Crystal  Symmetry  Theory  ε″ (interband, 0.5 eV)  ε″ (interband, 0.75 eV)  ε″ (interband, 1 eV)  ε″ (interband, 1.25 eV)  ε″ (interband, 1.5 eV)  ε″ (interband, 2 eV)
CoNi3Cu  R3m, rhombohedral  r2SCAN  75  45  31  28  25  19